{"compound": "orthorhombic BaSc4Ru2Sn", "space_group": "Cmcm", "system": "compare: mixture", "method": "RPBE against the same mixture relaxed again", "RPBE energy relative to the mixture of competing phases [meV atom⁻¹]": 7}
{"compound": "cubic RbMoO3", "space_group": "Pm-3m", "system": "compare: mixture", "method": "RPBE against the same mixture relaxed again", "RPBE energy relative to the mixture of competing phases [meV atom⁻¹]": 253}